Q: What does r²SCAN give for K2In2Fe2O7 in #162?
A: The largest spin moment on one atom is 3.950 μB.

Task: estimate the LDA result for TiVO4 in #8.
Answer: largest spin moment on one atom 0.954 μB